DFT results

DFT-r2SCAN run on (041) MnSmSi2 surface (space group Cmcm, no. 63) finished: specific surface energy = 1.3 J m-2